{"compound": "adsorbate-free Cu(111)", "system": "C atom (bonded to H, 2 C and Sc; one of 10 alike) of intact adsorbed ScCp3, adsorbed at an areal density of 1.14/nm²", "method": "RPBE ΔSCF on r²SCAN+rVV10 geometries", "remark": "its lab check passed, but had no case like this; partly dissociated, with a bond stretched by over 18%; a charge-transfer final state, so the main line may lie higher", "binding energy of the C 1s photoemission line (zero at the Fermi level, calibrated using one measured line) [eV]": 284.80}
{"compound": "hydroxyl-covered (0001) face of alpha-Al2O3 bearing 15.3 bridged OH groups per square nanometre", "system": "C atom (in C4H10O2Si; bonded to 2 H, O and C; one of 2 alike) of the adsorbed product of the step O-H* + O-Si(OEt)3* → (O)2Si(OEt)2* + EtOH (earlier: Si(OEt)4 binds at O-H and loses OEt as EtOH), adsorbed at an areal density of 0.73/nm²", "method": "PBEsol ΔSCF on r²SCAN+rVV10 geometries", "remark": "its lab check passed, but had no case like this; the product may have lower forms", "C 1s binding energy (referenced to the vacuum level of the adsorbate-free surface, calibrated to one measured line) [eV]": 291.09}
{"compound": "fluorinated (-111) face of monoclinic-phase HfO2 carrying 18.3 fluorine atoms per square nanometer", "system": "C atom (bonded to H, 2 C and Mg; C-C 1.39 to 1.49 Å, C-Mg 2.28 Å) of intact adsorbed MgCp2, adsorbed at an areal density of 0.76/nm²", "method": "PBEsol ΔSCF on r²SCAN+rVV10 geometries", "remark": "its lab check passed, but had no case like this; the surface is metastable, as it has a lower form; partly dissociated, with a bond stretched by over 18%; a bond of the surface opens", "C 1s binding energy (referenced to the vacuum level of the adsorbate-free surface, calibrated to one measured line) [eV]": 291.03}
{"compound": "adsorbate-free Mo(110)", "system": "C atom (in C2H6N; bonded to 3 H and N; one of 4 alike) of the adsorbed product of the step Ti(NMe2)3* → Ti(NMe2)2* + NMe2* (earlier: Ti(NMe2)4 dissociates at its bond to NMe2), adsorbed at an areal density of 0.89/nm²", "method": "PBEsol ΔSCF on r²SCAN+rVV10 geometries", "remark": "its lab check passed, but had no case like this; the product may have lower forms", "binding energy of the C 1s photoemission line (zero at the Fermi level, calibrated using one measured line) [eV]": 285.41}
{"compound": "bare β-Ga2O3(010)", "system": "C atom (in CH3; bonded to 3 H, and to Ga of the surface) of reacted AlMe3 (split into C2H6Al (on Ga and O) and CH3 (on Ga)), coverage 0.73 per nm²", "method": "PBEsol ΔSCF on r²SCAN+rVV10 geometries", "remark": "its lab check passed, but had no case like this; the surface is metastable, as it has a lower form; other products may be lower", "C 1s binding energy (referenced to the vacuum level of the adsorbate-free surface, calibrated to one measured line) [eV]": 289.36}
{"compound": "AlN(0001), with three F for every four top Al atoms", "system": "C atom (bonded to 3 H and C; C-C 1.57 Å) of intact adsorbed ZnEt2, coverage 1.00 per nm²", "method": "r²SCAN ΔSCF on r²SCAN+rVV10 geometries", "remark": "its lab check passed, but had no case like this; the slab has an unscreened polarization field; the slab's own field lowers the top's lines by roughly 0.55 eV against the substrate's; at best metastable, as a reacted form is lower; a bond of the surface opens", "C 1s binding energy (referenced to the vacuum level of the adsorbate-free surface, calibrated to one measured line) [eV]": 291.10}
{"compound": "pristine monoclinic ZrO2(001)", "system": "C atom (in C2H5S; bonded to 2 H, C and S) of reacted EtSH (split into C2H5S (on Zr) and H (on O)), adsorbed at an areal density of 0.93/nm²", "method": "PBEsol ΔSCF on r²SCAN+rVV10 geometries", "remark": "its lab check passed, but had no case like this; the surface is metastable, as it has a lower form; other products may be lower", "C 1s binding energy (referenced to the vacuum level of the adsorbate-free surface, calibrated to one measured line) [eV]": 290.31}
{"compound": "adsorbate-free Pt(111)", "system": "C atom (in C2H6Si; bonded to 3 H and Si; one of 2 alike) of the adsorbed product of the step SiMe3* → SiMe2* + Me* (earlier: SiMe3(NMe2) dissociates at its bond to NMe2), adsorbed at an areal density of 0.94/nm²", "method": "PBEsol ΔSCF on r²SCAN+rVV10 geometries", "remark": "its lab check passed, but had no case like this; the program warned about the relaxation's electronic state; the product may have lower forms", "binding energy of the C 1s photoemission line (zero at the Fermi level, calibrated using one measured line) [eV]": 283.49}
{"compound": "adsorbate-free Co(0001)", "system": "C atom (bonded to H and 2 C, and to Co of the surface; one of 2 alike) of intact adsorbed RuCp2, adsorbed at an areal density of 1.19/nm²", "method": "RPBE ΔSCF on r²SCAN+rVV10 geometries", "remark": "its lab check passed, but had no case like this; partly dissociated, with a bond stretched by over 18%; at best metastable, as a reacted form is lower", "binding energy of the C 1s photoemission line (zero at the Fermi level, calibrated using one measured line) [eV]": 283.87}
{"compound": "α-cristobalite SiO2(101) with 4.9 Q³ silanols/nm²", "system": "C atom (in C6H17N3Zr; bonded to 2 H, N and Zr) of the adsorbed product of the step O-Zr(NMe2)3* + O → O-Zr(NMe2)2(NMeCH2)* + OH (earlier: Zr(NMe2)4 binds at O-H and loses NMe2 as HNMe2), adsorbed at an areal density of 0.61/nm²", "method": "r²SCAN ΔSCF on r²SCAN+rVV10 geometries", "remark": "its lab check passed, but had no case like this; the product may have lower forms; less sure, as electrons probably drifted into a level that the hole pulls down", "C 1s binding energy (referenced to the vacuum level of the adsorbate-free surface, calibrated to one measured line) [eV]": 289.67}
{"compound": "bare diamond(100), with symmetric dimers (2×1)", "system": "C atom (in CH3; bonded to 3 H, and to C of the surface) of reacted AlMe2Cl (split into CH2AlCl (on C), CH3 (on C) and H (on C)), coverage 0.99 per nm²", "method": "r²SCAN ΔSCF on r²SCAN+rVV10 geometries", "remark": "its lab check passed, but had no case like this; other products may be lower", "C 1s binding energy (referenced to the vacuum level of the adsorbate-free surface, calibrated to one measured line) [eV]": 290.39, "XPS chemical shift of C 1s from the substrate component [eV]": -0.56, "initial-state C 1s chemical shift referenced to the substrate signal [eV]": -1.38, "ΔBE_final(C 1s) vs. substrate peak [eV]": 0.82}
{"compound": "hydroxylated rutile SnO2(110), with 4.7 terminal OH and 4.7 bridging OH per nm²", "system": "C atom (in C2H8NOSn; bonded to 3 H and N; one of 2 alike) of the adsorbed product of the step (O)2Sn(NMe2)2* + H2O → (O)2Sn(NMe2)(OH)* + HNMe2 (earlier: Sn(NMe2)4 binds at O-H and loses NMe2 as HNMe2, then the grafted group loses NMe2 as HNMe2 to another O-H), coverage 0.78 per nm²", "method": "HSE06 ΔSCF on r²SCAN+rVV10 geometries", "remark": "its lab check passed, but had no case like this; one NMe2 had taken a further hydrogen beforehand, which the equation doesn't show; the product may have lower forms", "C 1s binding energy (referenced to the vacuum level of the adsorbate-free surface, calibrated to one measured line) [eV]": 291.37}
{"compound": "adsorbate-free Ta(110)", "system": "C atom (in CH3; bonded to 3 H, and to 3 Ta of the surface) of reacted Pt(MeCp)Me3 (split into C8H13Pt (on Ta) and CH3 (on Ta)), adsorbed at an areal density of 0.81/nm²", "method": "r²SCAN ΔSCF on r²SCAN+rVV10 geometries", "remark": "its lab check passed, but had no case like this; other products may be lower", "binding energy of the C 1s photoemission line (zero at the Fermi level, calibrated using one measured line) [eV]": 283.96}
{"compound": "clean GaN(10-10)", "system": "C atom (bonded to H and 2 C; C-C 1.38 to 1.43 Å) of intact adsorbed Pt(MeCp)Me3, adsorbed at an areal density of 1.01/nm²", "method": "PBEsol ΔSCF on r²SCAN+rVV10 geometries", "remark": "its lab check passed, but had no case like this; partly dissociated, with a bond stretched by over 18%; at best metastable, as a reacted form is lower", "C 1s binding energy (referenced to the vacuum level of the adsorbate-free surface, calibrated to one measured line) [eV]": 289.19}
{"compound": "(2×2) phase of fcc-site O on Ir(111) at 1/4 ML coverage", "system": "C atom (bonded to 3 C and Ir) of intact adsorbed (1,5-cyclooctadiene)(ethylcyclopentadienyl)iridium, adsorbed at an areal density of 0.98/nm²", "method": "r²SCAN ΔSCF on r²SCAN+rVV10 geometries", "remark": "its lab check passed, but had no case like this", "binding energy of the C 1s photoemission line (zero at the Fermi level, calibrated using one measured line) [eV]": 285.04}
{"compound": "clean cubic TaN(100) in a distorted geometry", "system": "C atom (bonded to 3 C and Ru) of intact adsorbed Ru(EtCp)2, adsorbed at an areal density of 0.65/nm²", "method": "PBEsol ΔSCF on r²SCAN+rVV10 geometries", "remark": "its lab check passed, but had no case like this; the thin slab distorts; the surface is metastable, as it has a lower form; a lower magnetic state wasn't used; partly dissociated, with a bond stretched by over 18%; the slab is probably too thin, so it may be 0.4 eV off; a bond of the surface opens", "binding energy of the C 1s photoemission line (zero at the Fermi level, calibrated using one measured line) [eV]": 284.87}